DFT results

Ti$_2$P$_4$TeSe$_{11}$ (P1) by r²SCANh => theoretical bandgap energy 1.8 eV
WTi$_2$CoN$_5$ (Cm) by HSE06 => mean atomic volume 11 Å3/atom
Sc$_2$BiSe$_5$ (C2/m) by r²SCAN+rVV10 => formation energy from the elements -1.3 eV per atom
B1 YSb by r²SCAN+rVV10 => total magnetic moment per atom 0.0 μB/atom
Zr$_2$LiN$_3$ (P$\bar{3}$m1) by HSE06 => total magnetic moment per atom 0.0 μB/atom
Al$_8$Pd$_2$NiCoFe$_4$ (P4/mmm) by r²SCAN+rVV10 => formation energy from the elements -0.5 eV per atom
Fe$_2$Ni$_3$GeO$_8$ (R$\bar{3}$m), start: HSE06 by G₀W₀@HSE06 => HSE06+G0W0 band gap 3.73 eV, smallest direct QP gap between same-spin bands from one-shot GW on HSE06 3.91 eV, splitting between majority- and minority-spin conduction band edges in HSE06-based G0W0 0.49 eV, splitting between majority- and minority-spin valence band edges in HSE06-based G0W0 0.15 eV
AgBaO$_2$ (P4/mmm) by HSE06 => total magnetic moment per atom 0.0 μB/atom
Ti2W3Pt (P4/mmm) by r2SCAN => bulk modulus B 242 GPa
Ba$_3$Si$_2$B$_6$O$_{16}$ (P$\bar{1}$) by HSE06 => theoretical minimum vertical gap between the valence and conduction bands 7.47 eV
Ca2TiReO6 (P21/c), (011) surface by r2SCAN => specific surface energy 1.5 J m⁻²
Fe3O3(OH)3·H2O (P212121) by r²SCAN+U+rVV10 => bulk modulus B 107 GPa